Compound  Space group  Theory  Remark  Result
TaYGe  #129  DFT (LDA)  -  highest magnetic moment on any atom 0.10 Bohr magnetons; saturation magnetisation μ_0M_s 0.06 T; absolute spin polarisation at the Fermi level 5 %; min(E_non-FM) − E_FM 5 meV per magnetic atom
Fe2VB4  #71  DFT-r2SCAN  -  bulk modulus B_0 243 GPa
Ge2Te3  #166  r²SCAN+rVV10  -  crystallographic density D_x 6.34 g/cm^3; formation energy with respect to competing phases 47 meV per atom; E_coh 3.12 eV/atom; DOS at E_F 0.53 per eV per atom
Ba4As3  #220  DFT-r2SCAN  with most of the surface rearranged  elongation of the Wulff shape 1; flatness of the crystal's equilibrium form 1; largest {hkl} Wulff area fraction 100 %; average surface energy of the equilibrium crystal shape 0.33 J m-2; formation energy E_f of 5 nm NPs -1.197 eV/atom; sphericity of the Wulff shape 0.81